| Crystal | System | Theory | Remark | Si-29 contact hyperfine constant [MHz] | Axial component b of the ²⁹Si hyperfine tensor (A∥ = a + 2b) [MHz] |
|---|---|---|---|---|---|
| Si | N–As defect pair (N<sub>i</sub>–As<sub>Si</sub>), charge +1, spin 1/2, about C1 symmetry, nucleus: Si with 4 Si at 2.36 to 2.45 Å, 5.67 Å from the atom with the most spin | DD-PBE0 on HSE06 geometries | this charge is never the stable one; the isotropic part lacks core polarization | -83.8 | -6.74 |